Simulation summary

Calculations on amorphous W64B20N16 with one W atom replaced by Hf (averaged over sites) with RPBE on r2SCAN geometries (remark: not checked against measurements; a learned potential made the glass; some hops end in hardly any well; some hops differ from the host atom's; only 2 sites gave a value; sites were chosen for an easy hop of the host's atom) yield a relative activation energy for vacancy hopping vs W (barrier difference less binding) of -0.87 eV.

With RPBE on r2SCAN geometries, we obtain for Ag on W's site in amorphous Ni55W45 (mean over sites) (remark: the same calculation in r2SCAN missed its lab check; a learned potential made the glass; only 1 site gave a value; sites were chosen for an easy hop of the host's atom) a relative activation energy for vacancy hopping vs W (barrier difference less binding) of -0.98 eV.

Calculations on amorphous W36Si14N50 with one W atom replaced by Ge (averaged over sites) with r²SCAN (remark: not checked against measurements; a learned potential made the glass; some hops end in hardly any well; only 1 site gave a value; sites were chosen for an easy hop of the host's atom) yield a relative activation energy for vacancy hopping vs W (barrier difference less binding) of -1.17 eV.

With RPBE on r2SCAN geometries, we obtain for amorphous Ni55W45 with one W atom replaced by Zr (averaged over sites) (remark: the same calculation in r2SCAN missed its lab check; a learned potential made the glass; some hops end in hardly any well; only 1 site gave a value; sites were chosen for an easy hop of the host's atom) a relative activation energy for vacancy hopping vs W (barrier difference less binding) of -0.87 eV.

With RPBE on r2SCAN geometries, we obtain for amorphous Ni55W45 with one W atom replaced by Ta (averaged over sites) (remark: the same calculation in r2SCAN missed its lab check; a learned potential made the glass; only 1 site gave a value; sites were chosen for an easy hop of the host's atom) a relative activation energy for vacancy hopping vs W (barrier difference less binding) of -0.38 eV.